Calculations on a Si dangling bond (backed by two Si and one Ge, a model of the Pb1 centre) near the interface of SiO₂/Si₀.₇₅Ge₀.₂₅(001) strained to Si (1.0 Å into the Si0.75Ge0.25 from interface 1, total charge 0, reaction: Si-H + H′2 → Si-H′ + HH′) with HSE06 + transition-state theory with a kT/h prefactor (remark: one path at one site in one model; this method missed its lab check) yield an order of magnitude, log10(k/s⁻¹), of the forward rate with zero-point vibrational energy correction at 125 °C of -19.6, an order of magnitude, log10(k/s⁻¹), of the forward rate with zero-point vibrational energy correction at 400 °C of -6.1, a log10 k_−1 (k_−1 in s⁻¹, reverse step, ZPE-corrected) at 125 °C of -22.1 and a log10 k_−1 (k_−1 in s⁻¹, reverse step, ZPE-corrected) at 400 °C of -7.5. With LC-ωPBE + transition-state theory with a kT/h prefactor, we obtain for a Si dangling bond (backed by three Si, a centre of the Pb family) near the interface of Si4O5N2 on Si(001) (0.9 Å into the Si from interface 1, total charge 0, reaction: Si• + H2 → Si-H + H) (remark: one path at one site in one model; the released atom ends up bonded, not free; the reactants have a lower arrangement; the same calculation in HSE06 missed its lab check) an order of magnitude, log10(k/s⁻¹), of the forward rate with zero-point vibrational energy correction at 125 °C of 7.8 and an order of magnitude, log10(k/s⁻¹), of the forward rate with zero-point vibrational energy correction at 400 °C of 10.1. Calculations on an O vacancy near the interface of amorphous HfO2 on monolayer MoS2 (1.1 Å into the amorphous HfO2 from interface 1, total charge +2, reaction: H in the O vacancy + H on a nearby anion → the vacancy + H2) with r2SCAN+rVV10 + transition-state theory with a kT/h prefactor (remark: one path at one site in one model; may include a change elsewhere in the stack; the reactants have a lower arrangement; not checked against measurements) yield an order of magnitude, log10(k/s⁻¹), of the forward rate with zero-point vibrational energy correction at 125 °C of 0.8 and an order of magnitude, log10(k/s⁻¹), of the forward rate with zero-point vibrational energy correction at 400 °C of 6.0. With HSE06 + transition-state theory with a kT/h prefactor, we obtain for a dangling bond on a Ga atom back-bonded to two As and one O, near the interface between Al₂O₃ and GaAs(001) terminated by Ga (0.8 Å into the GaAs from interface 1, the upper cation-terminated (001) face of GaAs against Al2O3, total charge 0, reaction: Ga-H → H in one of that atom's back bonds) (remark: one path at one site in one model; not checked against measurements) an order of magnitude, log10(k/s⁻¹), of the forward rate with zero-point vibrational energy correction at 125 °C of -10.4, an order of magnitude, log10(k/s⁻¹), of the forward rate with zero-point vibrational energy correction at 400 °C of -0.6, a log10 k_−1 (k_−1 in s⁻¹, reverse step, ZPE-corrected) at 125 °C of 8.9 and a log10 k_−1 (k_−1 in s⁻¹, reverse step, ZPE-corrected) at 400 °C of 10.8. With RPBE + transition-state theory with a kT/h prefactor, we obtain for a trivalent silicon defect bonded to three oxygen atoms near the SiO₂/Si(001) interface in model 2 (2.6 Å into the amorphous SiO2 from interface 1, total charge 0, reaction: Si-H + HF → Si-F + H2) (remark: one path at one site in one model; not checked against measurements) an order of magnitude, log10(k/s⁻¹), of the forward rate with zero-point vibrational energy correction at 125 °C of -7.7, an order of magnitude, log10(k/s⁻¹), of the forward rate with zero-point vibrational energy correction at 400 °C of 1.0, a log10 k_−1 (k_−1 in s⁻¹, reverse step, ZPE-corrected) at 125 °C of -22.1 and a log10 k_−1 (k_−1 in s⁻¹, reverse step, ZPE-corrected) at 400 °C of -7.6. Calculations on a Si•(Si₂Ge) dangling bond near the HfO₂/SiO₂/Si₀.₇₅Ge₀.₂₅(001) interface with the Si₀.₇₅Ge₀.₂₅ held to the Si in-plane lattice (0.4 Å into the Si0.75Ge0.25 from interface 1, the upper (001) face of Si0.75Ge0.25 against SiO2, total charge 0, reaction: Si-H → bare Si + H in a nearby bond) with r2SCAN + transition-state theory with a kT/h prefactor (remark: one path at one site in one model; the same calculation in HSE06 missed its lab check) yield an order of magnitude, log10(k/s⁻¹), of the forward rate with zero-point vibrational energy correction at 125 °C of -17.2 and an order of magnitude, log10(k/s⁻¹), of the forward rate with zero-point vibrational energy correction at 400 °C of -4.7. Calculations on the Si dangling bond with one Ge, one O and one Si neighbour near the interface of HfO₂/SiO₂ on (001)-oriented Si₀.₅Ge₀.₅ strained to Si (0.7 Å into the Si0.5Ge0.5 from interface 1, the upper (001) face of Si0.5Ge0.5 against SiO2, total charge 0, reaction: Si• + H2 → Si-H + H) with HISS + transition-state theory with a kT/h prefactor (remark: one path at one site in one model; the released atom ends up bonded, not free; the same calculation in HSE06 missed its lab check) yield an order of magnitude, log10(k/s⁻¹), of the forward rate with zero-point vibrational energy correction at 125 °C of 0.8, an order of magnitude, log10(k/s⁻¹), of the forward rate with zero-point vibrational energy correction at 400 °C of 6.0, a log10 k_−1 (k_−1 in s⁻¹, reverse step, ZPE-corrected) at 125 °C of 3.6 and a log10 k_−1 (k_−1 in s⁻¹, reverse step, ZPE-corrected) at 400 °C of 7.6. With HSE06 + transition-state theory with a kT/h prefactor, we obtain for a regular Al-O bond near the interface of Al2O3 on As-terminated In0.5Ga0.5As(001) (1.0 Å into the amorphous Al2O3 from interface 1, the upper As-terminated (001) face of In0.5Ga0.5As against Al2O3, total charge 0, reaction: Al-O + HF → Al-F + H-O) (remark: one path at one site in one model; the bonds that change differ from those named; not checked against measurements) an order of magnitude, log10(k/s⁻¹), of the forward rate with zero-point vibrational energy correction at 125 °C of -0.4, an order of magnitude, log10(k/s⁻¹), of the forward rate with zero-point vibrational energy correction at 400 °C of 5.3, a log10 k_−1 (k_−1 in s⁻¹, reverse step, ZPE-corrected) at 125 °C of 4.2 and a log10 k_−1 (k_−1 in s⁻¹, reverse step, ZPE-corrected) at 400 °C of 8.0. With RPBE + transition-state theory with a kT/h prefactor, we obtain for V_O near the interfaces of a HfO₂/SiO₂ bilayer on Si(001) (0.3 Å into the Si from interface 1, the upper (001) face of Si against SiO2, total charge 0, reaction: Si-Si + HF → Si-F + H-Si) (remark: one path at one site in one model; not checked against measurements) an order of magnitude, log10(k/s⁻¹), of the forward rate with zero-point vibrational energy correction at 125 °C of 1.2, an order of magnitude, log10(k/s⁻¹), of the forward rate with zero-point vibrational energy correction at 400 °C of 6.2, a log10 k_−1 (k_−1 in s⁻¹, reverse step, ZPE-corrected) at 125 °C of -5.8 and a log10 k_−1 (k_−1 in s⁻¹, reverse step, ZPE-corrected) at 400 °C of 2.1. Calculations on oxygen vacancy (V_O) close to the interface between amorphous HfO₂ and amorphous In₃GaZn₂O₈ (6.4 Å into the amorphous In3GaZn2O8 from interface 1, total charge +2, reaction: H in the O vacancy + H on a nearby anion → the vacancy + H2) with r2SCAN + transition-state theory with a kT/h prefactor (remark: one path at one site in one model; an end point may not be fully relaxed; the reactants have a lower arrangement; not checked against measurements) yield an order of magnitude, log10(k/s⁻¹), of the forward rate with zero-point vibrational energy correction at 125 °C of -2.3 and an order of magnitude, log10(k/s⁻¹), of the forward rate with zero-point vibrational energy correction at 400 °C of 4.1. Calculations on a regular O atom near the interface of amorphous HfO2 on amorphous InGaZn4O7 (3.7 Å into the amorphous HfO2 from interface 1, total charge +1, reaction: O-H → H on another O, sought towards the channel's middle) with HSE06 + transition-state theory with a kT/h prefactor (remark: one path at one site in one model; may include a change elsewhere in the stack; not checked against measurements) yield an order of magnitude, log10(k/s⁻¹), of the forward rate with zero-point vibrational energy correction at 125 °C of 6.3 and an order of magnitude, log10(k/s⁻¹), of the forward rate with zero-point vibrational energy correction at 400 °C of 9.2. With HSE06 + transition-state theory with a kT/h prefactor, we obtain for a Ge dangling bond (backed by three Ge) near the interface of SiO2 on Ge(001) (0.7 Å into the Ge from interface 1, total charge 0, reaction: Ge• + H2 → Ge-H + H) (remark: one path at one site in one model; not checked against measurements) an order of magnitude, log10(k/s⁻¹), of the forward rate with zero-point vibrational energy correction at 125 °C of -5.2 and an order of magnitude, log10(k/s⁻¹), of the forward rate with zero-point vibrational energy correction at 400 °C of 2.5. With HISS + transition-state theory with a kT/h prefactor, we obtain for a near-interface Ga dangling bond backed by three N, SiO₂ on the polar faces of GaN (0.7 Å into the GaN from interface 1, the Ga face, (0001), of GaN against SiO2, total charge 0, reaction: among the atoms of Ga• + HCl, a step that breaks O-H and forms Ga-Cl) (remark: one path at one site in one model; a more direct path may be much lower; an end point may not be fully relaxed; no saddle lies above both ends; not checked against measurements) an order of magnitude, log10(k/s⁻¹), of the forward rate with zero-point vibrational energy correction at 125 °C of 2.1 and an order of magnitude, log10(k/s⁻¹), of the forward rate with zero-point vibrational energy correction at 400 °C of 6.7. With HSE06 + transition-state theory with a kT/h prefactor, we obtain for regular O site near the interface between amorphous InGaZnO₄ and amorphous SiO₂ on top of it (2.2 Å into the amorphous InGaZnO4 from interface 1, total charge +1, reaction: O-H → H on another O, sought towards the channel's middle) (remark: one path at one site in one model; not checked against measurements) an order of magnitude, log10(k/s⁻¹), of the forward rate with zero-point vibrational energy correction at 125 °C of 8.2 and an order of magnitude, log10(k/s⁻¹), of the forward rate with zero-point vibrational energy correction at 400 °C of 10.4. With HSE06 + transition-state theory with a kT/h prefactor, we obtain for a Si dangling bond (backed by two Si and one Ge, a centre of the Pb family) near the interface of SiO2 on Si0.5Ge0.5(001) strained to Si (0.9 Å into the Si0.5Ge0.5 from interface 1, total charge +1, reaction: Si-H + H on an anion → bare Si + H2) (remark: one path at one site in one model; the reactants have a lower arrangement; this method missed its lab check) an order of magnitude, log10(k/s⁻¹), of the forward rate with zero-point vibrational energy correction at 125 °C of 6.6 and an order of magnitude, log10(k/s⁻¹), of the forward rate with zero-point vibrational energy correction at 400 °C of 9.4. With HSE06 + transition-state theory with a kT/h prefactor, we obtain for a regular Al-O bond near the interface of amorphous ZrO2 on amorphous Al2O3 (1.0 Å into the amorphous Al2O3 from interface 1, total charge 0, reaction: Al-O + H2 → Al-H + H-O) (remark: one path at one site in one model; not checked against measurements) an order of magnitude, log10(k/s⁻¹), of the forward rate with zero-point vibrational energy correction at 125 °C of 9.9, an order of magnitude, log10(k/s⁻¹), of the forward rate with zero-point vibrational energy correction at 400 °C of 11.4, a log10 k_−1 (k_−1 in s⁻¹, reverse step, ZPE-corrected) at 125 °C of 8.8 and a log10 k_−1 (k_−1 in s⁻¹, reverse step, ZPE-corrected) at 400 °C of 10.7. Calculations on a first-layer C_Si antisite with one dangling bond and three C nearest neighbors close to the SiO₂ interface on the polar surfaces of 4H-SiC (model 4) (0.9 Å into the 4H-SiC from interface 1, the Si face, (0001), of 4H-SiC against SiO2, total charge 0, reaction: C• + HCl → C-Cl + H) with r2SCAN + transition-state theory with a kT/h prefactor (remark: one path at one site in one model; not checked against measurements) yield an order of magnitude, log10(k/s⁻¹), of the forward rate with zero-point vibrational energy correction at 125 °C of -2.3 and an order of magnitude, log10(k/s⁻¹), of the forward rate with zero-point vibrational energy correction at 400 °C of 4.2. Calculations on a regular In-O bond near the interface of amorphous Al2O3 on amorphous InGaZnO4 (2.0 Å into the amorphous InGaZnO4 from interface 1, total charge 0, reaction: among the atoms of In-O + HF, a step that breaks In-O, In-O, In-O, In-O, Zn-O, O-Al and O-H and forms In-O, In-O, In-F, In-O, O-Al, O-Al and O-H) with HISS + transition-state theory with a kT/h prefactor (remark: one path at one site in one model; a more direct path may be much lower; may include a change elsewhere in the stack; not checked against measurements) yield an order of magnitude, log10(k/s⁻¹), of the forward rate with zero-point vibrational energy correction at 125 °C of 2.2, an order of magnitude, log10(k/s⁻¹), of the forward rate with zero-point vibrational energy correction at 400 °C of 6.8, a log10 k_−1 (k_−1 in s⁻¹, reverse step, ZPE-corrected) at 125 °C of -7.2 and a log10 k_−1 (k_−1 in s⁻¹, reverse step, ZPE-corrected) at 400 °C of 1.3. Calculations on oxygen vacancy (V_O) close to the interface between amorphous HfO₂ and amorphous SiO₂ (0.3 Å into the amorphous HfO2 from interface 1, total charge +2, reaction: H in the O vacancy + H on a nearby anion → the vacancy + H2) with HISS + transition-state theory with a kT/h prefactor (remark: one path at one site in one model; may include a change elsewhere in the stack; not checked against measurements) yield an order of magnitude, log10(k/s⁻¹), of the forward rate with zero-point vibrational energy correction at 125 °C of -13.4, an order of magnitude, log10(k/s⁻¹), of the forward rate with zero-point vibrational energy correction at 400 °C of -2.4, a log10 k_−1 (k_−1 in s⁻¹, reverse step, ZPE-corrected) at 125 °C of -9.2 and a log10 k_−1 (k_−1 in s⁻¹, reverse step, ZPE-corrected) at 400 °C of 0.0. Calculations on oxygen vacancy (V_O) close to the interface between amorphous HfO₂ and amorphous In₂O₃ (2.0 Å into the amorphous HfO2 from interface 1, total charge +2, reaction: H in the O vacancy + H on a nearby anion → the vacancy + H2) with HSE06 + transition-state theory with a kT/h prefactor (remark: one path at one site in one model; the H2 is bound to the site; not checked against measurements) yield an order of magnitude, log10(k/s⁻¹), of the forward rate with zero-point vibrational energy correction at 125 °C of 1.1 and an order of magnitude, log10(k/s⁻¹), of the forward rate with zero-point vibrational energy correction at 400 °C of 6.1. With HSE06 + transition-state theory with a kT/h prefactor, we obtain for a regular Si-Si bond near the interface of SiO2 on relaxed Si0.25Ge0.75(001) (0.7 Å into the Si0.25Ge0.75 from interface 2, total charge 0, reaction: Si-Si + H2 → Si-H + H-Si) (remark: one path at one site in one model; a route with other bond changes is lower; not checked against measurements) an order of magnitude, log10(k/s⁻¹), of the forward rate with zero-point vibrational energy correction at 125 °C of -7.5, an order of magnitude, log10(k/s⁻¹), of the forward rate with zero-point vibrational energy correction at 400 °C of 1.1, a log10 k_−1 (k_−1 in s⁻¹, reverse step, ZPE-corrected) at 125 °C of -11.8 and a log10 k_−1 (k_−1 in s⁻¹, reverse step, ZPE-corrected) at 400 °C of -1.5. Calculations on an Al DB with three N back bonds near the Si₃N₄/Al₀.₂₅Ga₀.₇₅N interfaces on the polar faces (0.7 Å into the Al0.25Ga0.75N from interface 1, the metal face, (0001), of Al0.25Ga0.75N against Si3N4, total charge 0, reaction: among the atoms of Al-H + HF, a step that breaks Al-H and N-H and forms H-H) with HSE06 + transition-state theory with a kT/h prefactor (remark: one path at one site in one model; a more direct path may be much lower; not checked against measurements) yield an order of magnitude, log10(k/s⁻¹), of the forward rate with zero-point vibrational energy correction at 125 °C of 10.1, an order of magnitude, log10(k/s⁻¹), of the forward rate with zero-point vibrational energy correction at 400 °C of 11.5, a log10 k_−1 (k_−1 in s⁻¹, reverse step, ZPE-corrected) at 125 °C of 7.0 and a log10 k_−1 (k_−1 in s⁻¹, reverse step, ZPE-corrected) at 400 °C of 9.6. With r2SCAN + transition-state theory with a kT/h prefactor, we obtain for oxygen vacancy (V_O) close to the interface between amorphous Al₂O₃ and amorphous In₃GaZn₂O₈ (0.6 Å into the amorphous In3GaZn2O8 from interface 2, total charge 0, reaction: the O vacancy + H2 → 2 H on its cations) (remark: one path at one site in one model; more than one step, with one saddle converged; a lower spin state wasn't relaxed; not checked against measurements) an order of magnitude, log10(k/s⁻¹), of the forward rate with zero-point vibrational energy correction at 125 °C of 8.0 and an order of magnitude, log10(k/s⁻¹), of the forward rate with zero-point vibrational energy correction at 400 °C of 10.2. With r2SCAN+rVV10 + transition-state theory with a kT/h prefactor, we obtain for intact Zn–O bond near the amorphous Al₂O₃/amorphous InGa₃Zn₂O₈ interface (1.6 Å into the amorphous InGa3Zn2O8 from interface 1, total charge 0, reaction: Zn-O + H2O → Zn-OH + H-O) (remark: one path at one site in one model; the bonds that change differ from those named; not checked against measurements) an order of magnitude, log10(k/s⁻¹), of the forward rate with zero-point vibrational energy correction at 125 °C of 4.2, an order of magnitude, log10(k/s⁻¹), of the forward rate with zero-point vibrational energy correction at 400 °C of 8.0, a log10 k_−1 (k_−1 in s⁻¹, reverse step, ZPE-corrected) at 125 °C of 8.3 and a log10 k_−1 (k_−1 in s⁻¹, reverse step, ZPE-corrected) at 400 °C of 10.4.